DFT results

Calculations on a surface Mo atom (bonded to 10 Mo, and to O and Cu of the adsorbate; 0.1 Å above the adsorbate-free surface's top heavy atom) beside the adsorbed product of the step Cu(acac)2 → Cu(acac)* + acac* on clean Mo(110) surface (surface coverage 0.89 nm⁻²) with PBEsol ΔSCF on r2SCAN+rVV10 geometries (remark: its lab check passed, but had no case like this; the product may have lower forms) yield a core-level Mo 3d5/2 binding energy (from the Fermi level, calibrated to one measured line) of 227.95 eV and a core-level Mo 3d5/2 binding-energy shift (relative to the substrate's own line) of 0.06 eV.